Calculated properties

We ran HSE on Nb on Mo's site in free-standing monolayer MoS2 (2H) under 2% biaxial tension (remark: a lower bound, as the guest's own compounds aren't counted; not checked against measurements) and found that its formation energy at q = 0 under molybdenum-rich conditions with body-centered cubic niobium as the Nb source is -0.64 eV and its formation energy at q = 0 under sulfur-rich conditions with body-centered cubic niobium as the Nb source is -3.52 eV. We ran HSE on S_Se defect in a free-standing 2H-WSe2 monolayer (remark: a lower bound, as the guest's own compounds aren't counted; not checked against measurements) and found that its formation energy of the neutral defect (W-rich, S from α-S) is -1.37 eV and its formation energy of the neutral defect (Se-rich, S from α-S) is -0.39 eV. When free-standing 2H-WS2 monolayer containing Sn_W beside V_S is calculated with rev-vdW-DF2 (remark: not checked against measurements), the formation energy when neutral (from α-Sn, bcc W and α-S) is 7.00 eV.